Simulation summary

crystal & symmetry & method & MLIP-relaxed volume (no DFT relaxation) [Å³/atom] & formation energy from a machine-learning potential on its own relaxed structure without DFT relaxation [eV atom⁻¹] & ML-potential decomposition energy (negative if stable, structure relaxed by the potential and not by DFT) [meV/atom] \\
\hline
Co5 Hf1 & F$\bar{4}$3m, no. 216 & a learned potential, on a structure that the potential relaxed and DFT didn't & 12.49 & -0.165 & 30 \\
Co3 Cs5 O8 & P1, no. 1 & a learned potential, on a structure that the potential relaxed and DFT didn't & 20.45 & -1.348 & 91 \\
Al1 Cu1 N4 Si2 & Pc, no. 7 & a learned potential, on a structure that the potential relaxed and DFT didn't & 9.83 & -1.073 & 67 \\
Dy1 Ge1 Pt6 & Fm$\bar{3}$m, no. 225 & a learned potential, on a structure that the potential relaxed and DFT didn't & 15.86 & -0.562 & 116 \\
Ge2 Na6 O7 & C2, no. 5 & a learned potential, on a structure that the potential relaxed and DFT didn't & 13.47 & -1.989 & 29 \\
Fe1 Ga2 Li1 & Fm$\bar{3}$m, no. 225 & a learned potential, on a structure that the potential relaxed and DFT didn't & 13.15 & -0.155 & 108 \\
AgZnF4 & C2/m & a learned potential, on a structure that the potential relaxed and DFT didn't & 14.54 & -1.787 & 86 \\
Cd3 Mg14 Ru3 Sm4 & Pm, no. 6 & a learned potential, on a structure that the potential relaxed and DFT didn't & 22.31 & -0.117 & 27 \\